Simulation summary

[DFT-r2SCAN] triclinic Cu5O2(AsO4)2 in P-1, no. 2: distance of the first peak above the first inflection = 3.5 eV